crystal & space group & theory & static permittivity \\
\hline
HfSnO4 & Cmmm & r2SCAN meta-GGA & 16.4 \\